When the 24 Zn atoms in amorphous InGaZnO4 of low density (5.24 g/cm³) (defect-free, quenched sample 2) is calculated with DFT-r2SCAN (remark: not checked against measurements; a learned potential made the glass), the standard deviation over atoms of the initial-state Zn 1s shift is 0.26 eV, the lowest initial-state Zn 1s binding-energy shift (relative to their mean) is -0.55 eV and the highest initial-state Zn 1s binding-energy shift (relative to their mean) is 0.43 eV. We ran HSE06 on r2SCAN geometries on an O atom (bonded to 4 In; 3.31 Å from the defect) at an O vacancy (charge +2; the missing O was bonded to 2 In and 1 Ga; nearest metals Ga at 1.8 Å, In at 2.5 Å, In at 2.6 Å, In at 2.9 Å and In at 3.4 Å) in amorphous indium gallium oxide with an atomic In:Ga ratio of 2:1 (remark: such values missed their lab check; a learned potential made the glass; includes a lasting rearrangement of the glass) and found that its quadrupole coupling C_Q of ¹⁷O is 2.01 MHz. We ran RPBE//r2SCAN+rVV10 on the etch step (*O)3Si(SH) + HF(g) + H2O(g) → (*O)3SiF + H2O(g) + H2S(g) (HF replacing SH, with H2O as the proton's relay) on low-cristobalite SiO2(101) carrying 4.9 single silanol (≡Si–OH) sites per nm² (1.63 nm² cell) (remark: r2SCAN+rVV10 missed its lab check on barriers) and found that its activation barrier (from the adsorbed state) is 1.47 eV, its transition-state energy (relative to the separated reactants) is 0.67 eV and its reverse barrier (from the adsorbed products) is 1.95 eV. When the removal of one surface atom as SiCl2(g) on H-terminated Si(111) (one H per top Si atom) with 5.2 H per nm² replaced by Cl (1.15 nm² cell) is calculated with HSE06//r2SCAN+rVV10 (remark: not checked against measurements; an upper bound), the removal energy (at the easiest site found, with any ligands taken from the surface) is 5.75 eV.